{"formula": "rock-salt CTi", "sg": "Fm-3m", "case": "+1.5% (001) biaxial strain, out-of-plane dimension fixed", "xc": "DFT (PBEsol)", "density of electronic states g(E) within roughly 0.2 eV on either side of the Fermi level [states/eV per atom]": 0.153, "average band velocity magnitude at EF [10⁵ m/s]": 5.597, "strain energy [meV atom⁻¹]": 8.703, "direction-averaged in-plane stress σip (positive for tension) [GPa]": 9.208}
{"formula": "MoRuTi2", "sg": "P2/m", "xc": "DFT (PBEsol)", "density of electronic states g(E) within roughly 0.2 eV on either side of the Fermi level [states/eV per atom]": 1.040, "average band velocity magnitude at EF [10⁵ m/s]": 3.705}